Calculated properties

| Formula | Symmetry | Theory | a-axis lattice thermal conductivity at 300 K (r2SCAN, phonon BTE) [W/(m·K)] | r2SCAN lattice thermal conductivity κ$_L$ in the b direction at 300 K from the phonon Boltzmann equation [W/(m·K)] | κ$_L$,c(300 K) from DFT (r2SCAN) + phonon BTE [W/(m·K)] | Phonon mean free path at which the normalized cumulative κ$_L$ reaches 0.5 (BTE with r2SCAN, T = 300 K) [nm] | Average lattice thermal conductivity κ$_L$ at 300 K without isotope scattering (Boltzmann transport equation, r2SCAN) [W/(m·K)] | τ$_{4ph}$⁻¹/τ$_{tot}$⁻¹ for heat-carrying modes (r2SCAN-BTE, T = 300 K) [%] |
|---|---|---|---|---|---|---|---|---|
| tetragonal MgCdTe$_2$ | P-4m2, no. 115 | r²SCAN | 6.21 | 6.21 | 5.38 | 109.1 | 6.08 | 21.6 |
| NaAgGa2O4 | I-4 | r²SCAN | 3.49 | 3.49 | 3.01 | 26.3 | 3.34 | 17.0 |
| monoclinic Lu$_2$WO$_6$ | P2/c, no. 13 | r²SCAN | 4.88 | 5.72 | 4.91 | 51.2 | 5.10 | 4.0 |
| Li2MgF4 | Pbam | r2SCAN+rVV10 | 2.16 | 2.85 | 4.03 | 1.6 | 3.03 | 29.1 |